Computed values

H_i in a-In-Si-O (In:Si = 14:1), 152-atom sample no. 3; DD-PBE0 + transition-state theory with r²SCAN prefactors (remark: a learned potential made the glass; the activation energy is too high, to judge by measurements on In-Ga-Zn oxides); log10 of the defect diffusion coefficient in cm²/s for charge state +1 at 100 °C: -18.5; log10 of the defect diffusion coefficient in cm²/s for charge state +1 at 200 °C: -14.8; log10 of the defect diffusion coefficient in cm²/s for charge state +1 at 300 °C: -12.5; log10 of the defect diffusion coefficient in cm²/s for charge state +1 at 400 °C: -10.8
carbon on the oxygen site with added hydrogen near the interface of a-SiO2 on a-InGaZnO4, 6.4 Å into the amorphous InGaZnO4 from interface 2; DFT (r2SCAN) (remark: one site in one model; the glass itself may hold the carrier; includes a wider rearrangement of the stack; an unsure charge correction; its depth differs with its charge; the same calculation in HSE06 missed its lab check); Et − Ev (+7/+5), a-InGaZnO4: 1.25 eV
HfN (space group Fm-3m, cubic), in shear on (111) along [11-2], other stresses relaxed; RPBE (remark: not checked against measurements; in r2SCAN an instability sets in before the peak); engineering shear strain at peak shear stress: 38.5 %
the aqueous conversion of [In(C2H3N3)2(OH)(H2O)3]²⁺ (octahedral, singlet, ligand bound by 2 ring N, protonated at ring N ×2) to [In(C2H3N3)2(OH)(H2O)4]²⁺ (pentagonal bipyramidal, singlet, ligand bound by 2 ring N, protonated at ring N ×2), balanced by liquid water; ligand, in any protonation state: 1,2,4-triazole; ωB97M-V/SMD//B3LYP-D4 with no outer waters (remark: not checked against measurements); standard Gibbs energy change (ΔG°, 25 °C): 3.6 kJ/mol